DFT results

DFT-LDA predicts that Sn2ZrSe6 [R-3] has a D(E) averaged from about 0.2 eV below to about 0.2 eV above E_F of 0.207 states/eV per atom.
rMS-RPBEl predicts that CaAuZn2Pb intermetallic [I4mm] has a D(E) averaged from about 0.2 eV below to about 0.2 eV above E_F of 0.434 states/eV per atom.
HISS gives Ca3La2 intermetallic [R-3m] a D(E) averaged from about 0.2 eV below to about 0.2 eV above E_F of 0.899 states/eV per atom.
PBEsol+U gives Sc2HfO (scandium hafnium oxide) [P63/mmc] a D(E) averaged from about 0.2 eV below to about 0.2 eV above E_F of 0.782 states/eV per atom.
TM gives ScTi2Zn6 intermetallic [P6/mmm] (lattice fixed to that of ScZr2Zn6) (remark: doubtful: the cell isn't fully relaxed) a D(E) averaged from about 0.2 eV below to about 0.2 eV above E_F of 0.806 states/eV per atom.
GGA-PBEsol predicts that Sr4ZnIn [P4/mmm] has a D(E) averaged from about 0.2 eV below to about 0.2 eV above E_F of 0.786 states/eV per atom, a Hill-averaged shear modulus G_H of 14.30 GPa, a VRH Young's modulus of 34.62 GPa, a C11 of 42.17 GPa, a C12 of 7.07 GPa and a C13 of 13.02 GPa.
DFT-LDA predicts that ordered Sn0.5Ge0.5 [P3m1] (under 4.5 GPa) has a D(E) averaged from about 0.2 eV below to about 0.2 eV above E_F of 0.117 states/eV per atom.
DFT-LDA gives CoAlSi (cobalt aluminum silicide) [F-43m] a D(E) averaged from about 0.2 eV below to about 0.2 eV above E_F of 0.631 states/eV per atom, an average electron speed at the Fermi level of 5.698 10⁵ m/s, a Hill-averaged shear modulus G_H of 61.17 GPa, a VRH Young's modulus of 163.1 GPa, a C11 of 241.1 GPa and a C12 of 124.6 GPa.
GGA-PBEsol gives V2Tl [I4/mmm] a D(E) averaged from about 0.2 eV below to about 0.2 eV above E_F of 0.688 states/eV per atom, an average electron speed at the Fermi level of 3.547 10⁵ m/s, a Hill-averaged shear modulus G_H of 85.47 GPa, a VRH Young's modulus of 214.3 GPa, a C11 of 247.9 GPa and a C12 of 114.7 GPa.
HSE12s gives BaGe2 [P-3m1] a D(E) averaged from about 0.2 eV below to about 0.2 eV above E_F of 0.088 states/eV per atom.
HSE predicts that LaScCu2 intermetallic [P4/mmm] has a D(E) averaged from about 0.2 eV below to about 0.2 eV above E_F of 0.653 states/eV per atom and an average electron speed at the Fermi level of 5.382 10⁵ m/s.
GGA-PBEsol gives W4Ni3 [P6/mmm] (on the lattice of Ta4Ni3) a D(E) averaged from about 0.2 eV below to about 0.2 eV above E_F of 1.271 states/eV per atom.
HSE predicts that BaPdCuGa intermetallic [R3m] has a D(E) averaged from about 0.2 eV below to about 0.2 eV above E_F of 0.543 states/eV per atom and an average electron speed at the Fermi level of 5.719 10⁵ m/s.
GGA-PBEsol predicts that ZnGe2 (zinc germanide) [Fm-3m] (remark: doubtful: the k-mesh, or the interpolation on it, may be too coarse) has a D(E) averaged from about 0.2 eV below to about 0.2 eV above E_F of 0.188 states/eV per atom and an average electron speed at the Fermi level of 6.330 10⁵ m/s.
GGA-PBEsol predicts that V3Zn intermetallic [P4/mmm] (lattice fixed to that of V3Al) has a D(E) averaged from about 0.2 eV below to about 0.2 eV above E_F of 0.954 states/eV per atom, an average electron speed at the Fermi level of 2.620 10⁵ m/s, a Drude ħω_p (rms average over x, y and z) of 4.387 eV, an in-plane Drude plasma frequency of 4.686 eV, a c-axis Drude plasma frequency of 3.718 eV and a direction-averaged ρλ of 8.595 10⁻¹⁶ Ω m².
SCAN gives Si2Se3 [R-3m] a D(E) averaged from about 0.2 eV below to about 0.2 eV above E_F of 0.274 states/eV per atom.